Simulation summary

According to r2SCAN, tetragonal Mg8Ga (space group I4/mmm) has a ΔEf of 0.0 eV per atom. At the HSE06 level, VMoSi2Ge2 (space group Aem2) shows a ΔEf of -0.3 eV per atom. At the PBEsol level, orthorhombic Ba2PdTe (space group Imma) shows a ΔEf of -1.0 eV per atom. According to rMS-RPBEl, MoW2Al3O12 (space group C2/m) (remark: doubtful: it includes the strain energy of another functional's geometry) has a ΔEf of -2.2 eV per atom. According to r2SCAN, orthorhombic Mg4Mo3WN8 (space group Imm2) has a ΔEf of -1.1 eV per atom. According to LDA, orthorhombic Ru2Ni3Al5 (space group Cmmm) (remark: doubtful: it includes the strain energy of another functional's geometry) has a ΔEf of -0.7 eV per atom. According to optB88-vdW, orthorhombic Ca2SnO4 (space group Pbam) (remark: doubtful: it includes the strain energy of another functional's geometry) has a ΔEf of -2.8 eV per atom. At the PBEsol level, La4PtNiPd2 (space group Pmm2) shows a ΔEf of -0.7 eV per atom. At the PET-OMat-S (machine-learned potential) level, tetragonal Ti2WB2 (space group P4/mbm) shows a ΔEf of -0.6 eV per atom. According to LDA, BaBiO3 (space group P-1) (remark: doubtful: it includes the strain energy of another functional's geometry) has a ΔEf of -2.2 eV per atom. At the r2SCAN level, In2AlAs3 (space group Imm2) shows a ΔEf of -0.5 eV per atom. According to PBEsol, monoclinic Ti8C2N (space group C2/m) has a ΔEf of -0.7 eV per atom. According to LDA, MgY2Zn2Cd2 (space group C2/m) (remark: doubtful: it includes the strain energy of another functional's geometry) has a ΔEf of -0.3 eV per atom. According to r2SCAN, orthorhombic Mg2Hf3ZrIn2 (space group Fmmm) has a ΔEf of -0.1 eV per atom. According to LAK, orthorhombic In4PAsSb2 (space group Amm2) has a ΔEf of -0.4 eV per atom. At the PBEsol level, orthorhombic Ni3PdAu2Zn2 (space group Fmmm) shows a ΔEf of -0.2 eV per atom.